Calculated properties

2×1-reconstructed Si₀.₅Ge₀.₅(100) surface, one Cl per dimer atom, etch step (*Si)GeCl3 + H(g) → *Si• + GeHCl3(g) (H• breaking the last Ge-Si back bond, from the Ge side; once the site has reacted with 2 Cl2), Ge site, starting bonds (Å): Cl 2.17, Cl 2.17, Cl 2.17, Si 2.52, cell 1.22 nm² | r2SCAN+rVV10 (remark: includes the strain of a crowded layer; one random arrangement of the alloy; other bonds change too) | zero-point correction to the reaction energy (from the separated reactants to the separated products) 0.21 eV